PBEsol predicts that Zn substituting for Ga (site 4 of 4) in CdGa4Bi4S in Cm (1 in 12) has an a of 7.619 Å, a b-axis lattice constant of 4.403 Å, a c of 18.16 Å, an average distance from the impurity site to the 4 nearest atoms of 2.666 Å and a change in cell volume per atom of -0.729 %.